Computed values

4H-CSi [P63mc], Si–As complex (SiC–AsSi), 4H polytype, charge 0, spin 1/2, on the hexagonal site of C and the quasi-cubic site of Si, about Cs symmetry, nucleus: C with 4 Si at 1.89 Å, 3.56 Å from the atom with the most spin, mean of 2 alike by r2SCAN on HSE06 geometries (remark: this charge is never the stable one; in a test radical the isotropic part was over 25% off the all-electron value) -> isotropic ¹³C hyperfine coupling constant 26.7 MHz, dipolar part of the ¹³C hyperfine interaction, (A∥ − A_iso)/2 0.19 MHz
C [Fd-3m], Mg on C's site next to O on C's site, charge +1, spin 3/2, about Cs symmetry, nucleus: C with 4 C at 1.53 to 1.55 Å, 2.33 Å from the atom with the most spin, mean of 2 alike by r2SCAN on HSE06 geometries (remark: the ground state is unsure; in a test radical the isotropic part was over 25% off the all-electron value) -> isotropic ¹³C hyperfine coupling constant 15.0 MHz, dipolar part of the ¹³C hyperfine interaction, (A∥ − A_iso)/2 1.90 MHz